We ran HSE06+D3(BJ) on V_S near the interface of amorphous SiO2 deposited on monolayer MoS2 (1.5 Å deep in single-layer MoS2 (interface 1), Mo-coordinated site, CN = 3) (remark: one site in one model; one charge is only metastable; a nearby site is lower; a lower state of another sort isn't counted; includes a wider rearrangement of the stack; not converged with the cell's size; a broken-symmetry spin state; this method missed its lab check) and found that its transition level above valence band of monolayer MoS2 (-1/-2) is 2.13 eV, its transition level below conduction band of monolayer MoS2 (-1/-2) is -0.01 eV, its transition level above valence band of amorphous SiO2 (-1/-2) is 4.83 eV and its transition level below conduction band of amorphous SiO2 (-1/-2) is 2.64 eV.